1. exchange reaction ScBr3(g) + GeH4(g) → ScHBr2(g) + GeH3Br(g): PBE0-D3(BJ)//ωB97X-D3(BJ) (remark: not checked against measurements) ΔrH(298 K) 149.0 kJ/mol
2. the gas-phase insertion Pt(MeCp)(CH3)3 + GeH2 → Pt(GeH2CH3)(MeCp)(CH3)2: PBE0-D3(BJ)//ωB97X-D3(BJ) (remark: the same calculation in ωB97M-V missed its lab check on transition metals' reaction enthalpies) ΔrH(298 K) -275.8 kJ/mol
3. the gas-phase protolysis SiCl(CH3)2(NH2) + NH3 → SiCl(CH3)(NH2)2 + CH4: ωB97M-V//ωB97X-D3(BJ) ΔrH(298 K) -64.9 kJ/mol, ΔGr at 1 bar and 100 °C -63.3 kJ/mol, ΔGr at 1 bar and 200 °C -63.0 kJ/mol, ΔGr at 1 bar and 300 °C -62.7 kJ/mol, ΔGr at 1 bar and 400 °C -62.3 kJ/mol
4. gas-phase protonolysis of CpRh(butadiene) by HCl, giving Rh(CH2CHCHCH2)Cl and CpH: CCSD(T)//ωB97X-D3(BJ) (remark: the same calculation in ωB97M-V missed its lab check on transition metals' reaction enthalpies) ΔrH(298 K) 108.5 kJ/mol
5. gas-phase ligand exchange Sc(Me-amd)3 + AlH3 → ScH(Me-amd)2 + AlH2(Me-amd), Me-amd: N,N'-dimethylacetamidinate: ωB97M-V//ωB97X-D3(BJ) (remark: not checked against measurements) ΔrH(298 K) -7.1 kJ/mol, ΔGr at 1 bar and 100 °C -20.7 kJ/mol, ΔGr at 1 bar and 200 °C -25.2 kJ/mol, ΔGr at 1 bar and 300 °C -29.8 kJ/mol, ΔGr at 1 bar and 400 °C -34.6 kJ/mol
6. protonolysis reaction TaF5 + CH3C(O)OH → Ta(CH3C(O)O)F4 + HF in the gas phase: PBE0-D3(BJ)//ωB97X-D3(BJ) (remark: the same calculation in ωB97M-V missed its lab check on transition metals' reaction enthalpies) ΔrH(298 K) -12.4 kJ/mol
7. the gas-phase protolysis GeH4 + HN(CH3)2 → GeH3N(CH3)2 + H2: r2SCAN-D4//ωB97X-D3(BJ) ΔrH(298 K) 9.1 kJ/mol
8. the gas-phase ligand exchange W(CH3)6 + SiH2Cl2 → W(CH3)5Cl + SiH2ClCH3: CCSD(T)//ωB97X-D3(BJ) (remark: not checked against measurements) ΔrH(298 K) -66.5 kJ/mol
9. gas-phase abstraction Cu(hfac)(cod) + H → Cu(cyclo[CH2CH2CHCHCH2CHCHCH])(hfac) + H2, cod: 1,5-cyclooctadiene, hfac: hexafluoroacetylacetonate: PBE0-D3(BJ)//ωB97X-D3(BJ) (remark: the same calculation in ωB97M-V missed its lab check on transition metals' reaction enthalpies) ΔrH(298 K) -70.8 kJ/mol
10. bimolecular gas-phase abstraction step O + IrH(CO)4 → Ir(CO)4 + OH: CCSD(T)//ωB97X-D3(BJ) (remark: the same calculation in ωB97M-V missed its lab check on transition metals' reaction enthalpies; strong spin-orbit coupling is left out) ΔrH(298 K) -113.2 kJ/mol
11. the gas-phase protolysis BBr2NH2 + NH3 → BBr(NH2)2 + HBr: PBE0-D3(BJ)//ωB97X-D3(BJ) ΔrH(298 K) -25.6 kJ/mol
12. the gas-phase protolysis Hf(N(CH3)2)4 + CH3CH(CH3)OH → Hf(CH3CH(CH3)O)(N(CH3)2)3 + HN(CH3)2: PW6B95-D3(BJ)//ωB97X-D3(BJ) (remark: the same calculation in ωB97M-V missed its lab check on transition metals' reaction enthalpies) ΔrH(298 K) -75.6 kJ/mol